Computed values

According to optB88-vdW, Ta$_{2}$NbC$_{2}$N [#8] (remark: doubtful: it includes the strain energy of another functional's geometry) has an E$_{mix}$ (ref. Ta$_{2}$NbN$_{3}$ and Ta$_{2}$NbC$_{3}$, both Amm2) of -21.37 meV atom⁻¹.

According to r2SCAN meta-GGA, In$_{3}$Ga$_{2}$As$_{5}$ [#44] (remark: doubtful: the gap is so narrow that the bands may be inverted) has a m$_{e}$* of 0.02 m₀. Experiment gives Ga0.4In0.6As (alloy, F-43m) an electron mass of 0.038 m_e (300 K, n-type, n = 1e18 to 1e19 cm-3, infrared reflectivity).

At the r2SCAN meta-GGA level, CaBeZn$_{2}$S$_{4}$ [#156] shows a formation enthalpy of -1.20 eV/atom.

According to RS-DDH, CS$_{14}$ [#166] (under 4.5 GPa) has a computed VBM–CBM gap of 3.46 eV.